Computed values

Task: estimate the r2SCAN meta-GGA result for OsFeP4 (P2/m).
Answer: ω_max(Γ) of the simulation cell 511.8 cm^-1

Task: estimate the HSE06 hybrid DFT result for Ga2BiPO8 (Cmmm).
Answer: theoretical band gap Eg 1.28 eV

Task: estimate the HSE06 hybrid DFT result for Ba2 Cd1 H6 (Fm3̄m) (on the lattice of Ba2MgH6).
Answer: theoretical band gap Eg 2.58 eV

Task: estimate the DFT (PBEsol) result for Bi2 La2 O4 S1 Se1 (Pm).
Answer: ΔHf -2.06 eV/atom

Q: What does DFT-LDA give for Ag1 Cs1 O2 (C2/c) (remark: doubtful)?
A: The electron effective mass is 2.17 m0.

Task: estimate the HSEsol result for Cu1 Hg1 In1 S1 Te2 (P1) (remark: doubtful: it includes the strain energy of another functional's geometry).
Answer: excess enthalpy over a mechanical mixture of Cm CuHgInTe₃ and Cm CuHgInS₃ 20.52 meV per atom

Q: What does DFT (PBEsol) give for Ba4 Bi1 O1 Sb1 (I4mm) (remark: without LO-TO splitting)?
A: The maximum zone-center phonon frequency (no LO-TO splitting) is 242 cm^-1.

Q: What does HSE06 hybrid DFT give for Au1 Ni1 P2 Sr2 (P6̄m2) (remark: without LO-TO splitting)?
A: The maximum zone-center phonon frequency (no LO-TO splitting) is 293 cm^-1.